aqueous-phase deprotonation reaction [Rh(OH)(H2O)5]²⁺ → [Rh(OH)2(H2O)4]⁺ + H⁺ | ωB97M-V/SMD//B3LYP-D4 with 12 explicit outer waters plus a DLPNO-CCSD(T) correction found without them (remark: the same calculation in ωB97M-V/SMD missed its lab check; the method's mean absolute error on like measurements is 1.9 log units) | −log₁₀ Ka (T = 25 °C): 4.2
GaN(0001), with three F for every four top Ga atoms, etch step *GaF2 + HCl(g) → *GaF2-Cl + H (on 1 N) (HCl splitting its H-Cl bond), A = 1.05 nm² per surface cell | r2SCAN+rVV10 (remark: not checked against measurements; other bonds change too; the polar slab has an unscreened field) | ΔE_rxn (separated reactants → product): -1.02 eV
Cl/NiSi(010) (coverage 7.1 atoms nm⁻², clean starting surface, Pnma cell with b shortest), A = 1.13 nm² per surface cell | RPBE//r2SCAN+rVV10 (remark: a rebuilt layer, which a real surface needn't reach; the starting surface has a lower form) | work function: 5.22 eV | change in work function from the unmodified surface: 0.67 eV
uncovered (0001) face of ruthenium, Cl atom (bonded to W, and to Ru of the surface; one of 2 alike) of intact adsorbed WCl5, adsorbed at an areal density of 0.99/nm² | r2SCAN ΔSCF on r2SCAN+rVV10 geometries (remark: not checked against measurements; at best metastable, as a reacted form is lower) | BE(Cl 2p3/2) + Φ(adsorbate-free surface) − BE(Cl 2p3/2, Cl bonded to H in HCl gas): -3.49 eV | initial-state component of the Cl 2p3/2 binding energy shift with respect to Cl bound to H in gaseous HCl, vacuum-referenced by adding the adsorbate-free surface's work function: 0.82 eV | electronic relaxation part of the work-function-corrected chlorine 2p3/2 XPS shift vs. Cl attached to H in HCl vapour (Φ of the adsorbate-free surface added): -4.31 eV
the aqueous equilibrium [Mn(H2O)6]²⁺ + C3H2O4²⁻ ⇌ [Mn(C3H2O4)(H2O)4] + 2 H2O, ligand, in any protonation state: malonate | PBE0-D3(BJ)/SMD//B3LYP-D4 with no outer waters (remark: the same calculation in ωB97M-V/SMD missed its lab check; the method's mean absolute error on like measurements is 8.8 log units) | log10 of the complex formation constant at 25 °C: 12.7
2H-MoS2 (P63/mmc) with As on 1% of the S sites (3.7×10²⁰ cm⁻³), bulk layered crystal, periodic array of neutral dopants, at the undoped r2SCAN+rVV10 lattice, no spin-orbit coupling | r2SCAN on r2SCAN+rVV10 geometries (remark: not checked against measurements) | Fermi level depth below the valence band maximum (undoped host, rigid-band approximation, same hole concentration): 0.241 eV | D(EF) for rigid bands of the pure host at matched hole density: 2.3e+21 per eV per cm³
amorphous In-Ga-O with In:Ga = 1:1, O atom (bonded to 1 In and 2 Ga at 1.85 to 2.19 Å), non-defective cell, melt-quench realization 1 | r2SCAN (remark: such values missed their lab check; a learned potential made the glass) | ¹⁷O NMR quadrupolar coupling parameter C_Q: 5.97 MHz | quadrupolar asymmetry: 0.56
amorphous indium gallium zinc oxide with an atomic ratio of In:Ga:Zn = 2:1:2, O atom (bonded to 1 In, 1 Ga and 2 Zn; 2.81 Å from the defect) at an O vacancy holding one H (charge -1; as H on metal; the missing O was bonded to 1 In, 1 Ga and 1 Zn; nearest metals Ga at 1.8 Å, Zn at 2.0 Å, In at 2.5 Å, Zn at 3.0 Å and Zn at 3.3 Å) | HSE06 on r2SCAN geometries (remark: such values missed their lab check; a learned potential made the glass; it may ionize in a larger cell; metals trap two of the electrons, and in HSE06 such forms are almost never as stable as charge +1; includes a lasting rearrangement of the glass) | ¹⁷O NMR quadrupolar coupling parameter C_Q: -1.78 MHz
bare Cu(111), N atom (in C2H6N; bonded to 2 C, and to 2 Cu of the surface) of the adsorbed product of the step SiMe3(NMe2) → SiMe3* + NMe2*, coverage 1.14 per nm² | RPBE ΔSCF on r2SCAN+rVV10 geometries (remark: not checked against measurements; the product may have lower forms) | shift in nitrogen 1s binding energy, after adding the work function of the surface without adsorbate, from that of N bonded to 2 C and one Si in N,N-dimethyltrimethylsilylamine vapour: -1.38 eV
surface reaction AlH(CH3)2F* + TiF3* → Ti(CH3)F3* + AlH(CH3)F* on the Al-terminated γ-TiAl(110) surface | harmonic transition-state theory on RPBE//rev-vdW-DF2 (remark: may include the slab's own magnetism; the barrier may be too low, as DFT didn't follow the whole path) | log10(kf/s⁻¹) at 200 °C, per site at unit coverages: 1.3 | log10(kf/s⁻¹) at 300 °C, per site at unit coverages: 2.9 | log10(kf/s⁻¹) at 400 °C, per site at unit coverages: 4.1
interstitial H in amorphous InGaZnO4 (cooled at 3 K/ps), charge -1, as a hydroxyl whose O is bonded to Zn at 1.93 Å, Zn at 2.04 Å, In at 2.23 Å, with the next O 1.6 Å from H | r2SCAN (remark: a learned potential made the glass; this method's wavenumbers just missed their lab check) | ν_O-H (harmonic): 2986 1/cm | d(O–H): 0.999 angstrom | q_Bader(H): 0.63 e
amorphous HfO2 with 6.7 OH/nm², reaction O-H* + HfCp2Me2 → O-Hf(C5H5)2Me* + CH4 (HfCp2Me2 = bis(cyclopentadienyl)dimethylhafnium) at a full inhibitor layer of (dimethylamino)trimethylsilane (bound by SiMe3(NMe2) + H* → SiC3H9* + C2H7N; 2.5 per nm²), less one molecule per cell,, cell footprint 1.19 nm², gas pressure set to 10 Pa | transition-state theory on rev-vdW-DF2//r2SCAN+rVV10 (remark: not checked against measurements; one patch of a glass that a learned potential made; with estimated vibrations) | log10 of the site-normalised net rate (s⁻¹) at 150 °C, parallel reactions not considered: -6.2 | log10 of the site-normalised net rate (s⁻¹) at 250 °C, parallel reactions not considered: -5.5 | log10 of the site-normalised net rate (s⁻¹) at 350 °C, parallel reactions not considered: -5.0
cubic nickel monoaluminide (NiAl) (Pm-3m, no. 221), Cu_{Al} defect | r2SCAN | point-defect relaxation volume from a 216-site supercell calculation: -1.8 Å^3 | distance from the point-defect atom to the closest nickel atom: 2.51 angstrom | Bader net charge of the copper atom forming the defect: -0.11 e
gas-phase dissociative ionization e⁻ + C5Me5H → C9H13 (SMILES CC1=C(C)C(C)=C(C)[CH]1) + CH3⁺ + 2 e⁻, parent molecule: pentamethylcyclopentadiene | r2SCAN-D4//ωB97X-D3(BJ) | thermochemical onset at 0 K: 12.63 eV
ZrF2(OH)⁻ formation through loss of neutral OH in DEA to gaseous ZrF2(OH)2 | ωB97M-V//ωB97X-D3(BJ) (remark: not checked against measurements) | thermochemical onset at 0 K: 4.76 eV
amorphous In-Ga-Zn oxide (In:Ga:Zn = 3:1:1), O atom (bonded to 2 In and 1 Ga at 1.84 to 2.17 Å), defect-free, quenched sample 4 | LAK on r2SCAN geometries (remark: such values missed their lab check; a learned potential made the glass; the sign means little, as η is near 1) | ¹⁷O NMR quadrupolar coupling parameter C_Q: -2.45 MHz